First-principles data

DFT-PBEsol gives Hf<sub>4</sub>AuHgC<sub>2</sub> in P-6m2 a density of states within about 0.2 eV of the Fermi level of 0.516 states/eV per atom.
DFT-r2SCAN gives AgCu4NiSn2 in Pm a density of states within about 0.2 eV of the Fermi level of 0.366 states/eV per atom.